Formula; Space group; Case; measured; Theory; Remark; Result
HfZrO4; Pc; Cu on Hf's site, net spin 2 μB at charge -1 and 1 μB at charge -2; -; DD-r²SCAN; "the host also self-traps holes; such barriers missed their lab check, and real ones can be far lower"; "classical hole-capture energy barrier from the crossing of the configuration-coordinate curves, initial charge -2 0.23 eV; Marcus barrier for valence-band hole capture by the -2 charge state 0.16 eV"
amorphous In-Ga-Zn oxide (In:Ga:Zn = 1:3:6); -; "O atom (bonded to 1 In, 1 Ga and 1 Zn; to 1 In and 2 Zn without the defect; 1.80 Å from the defect) at an O vacancy (charge +2; the missing O was bonded to 2 Ga and 1 Zn; nearest metals Ga at 1.8 Å, Zn at 2.0 Å, Ga at 2.7 Å, Zn at 3.0 Å and Zn at 3.5 Å)"; -; r2SCAN; "such values missed their lab check; a learned potential made the glass; includes a lasting rearrangement of the glass"; "oxygen-17 quadrupolar coupling C_Q 5.79 MHz; electric field gradient asymmetry parameter 0.66"
isolated system of one neutral cobalt atom and one neutral arsenic atom; -; lowest electronic state found, relative to the separate atoms; -; scalar-relativistic PBE0; not checked against measurements; energy relative to the separated atoms at R = 2 Å -1.504 eV
cubic nickel disilicide (NiSi₂); Fm3̄m; (221)-oriented surface, outer planes as cut: Si2/Ni/Si2/Ni at depths of 0.0/0.5/0.9/1.4 Å; NiSi2 (Fm-3m): work function 5.03 eV; RPBE//rev-vdW-DF2; not checked against measurements; electron work function 4.8 eV